Compound & Space group & Case & Theory & Volume change [%] \\
\hline
ScAlN2 & P-4m2 & at 6 GPa & r²SCAN & -3.193 \\